Simulation summary

harmonic transition-state theory on r2SCAN+rVV10//rev-vdW-DF2 run on the reaction Mo(CH3C(CH2)(CH3)N)((CH3)3CN)Cl2* → Mo((CH3)3CN)Cl2* + CH3C(CH2)(CH3)N* on Mo(110) (remark: the same calculation in rev-vdW-DF2 missed its lab check on barriers; the barrier may be far too high, as the path may not begin at the reactant's lowest pose; further bonds break past the saddle) finished: log10 of the forward rate constant in s⁻¹ (200 °C) = 4.6, log10 of the forward rate constant in s⁻¹ (300 °C) = 6.0, log10 of the forward rate constant in s⁻¹ (400 °C) = 7.1
harmonic transition-state theory on RPBE//rev-vdW-DF2 run on Ru(10-11): cyclo[C(CHCH2)CHCHCHCHCH]* → cyclo[C(CHCH)CHCHCHCHCH]* + H* finished: log10 of the forward rate constant in s⁻¹ (200 °C) = 9.3, log10 of the forward rate constant in s⁻¹ (300 °C) = 10.0, log10 of the forward rate constant in s⁻¹ (400 °C) = 10.5, log10 of the backward rate constant in s⁻¹ (300 °C, per site at unit coverages) = 7.5, log10 of the reaction probability per collision from the gas (300 °C) = 0.0